adsorbate-free Cu(100) surface, ordered monolayer of C6H6O (R-OH → RO* + ½ H2, R = phenyl), grafting density 3.94 molecules/nm², 2 per simulation cell / BEEF-vdW on rev-vdW-DF2 geometries (remark: not checked against measurements) / monolayer formation energy per molecule from the uncoated substrate and the vapor (negative values favorable): -0.35 eV / work function of the bare surface: 4.74 eV
gaseous Ta(OOH)Br4 / ωB97X-D3(BJ) / magnitude of the dipole moment: 2.41 D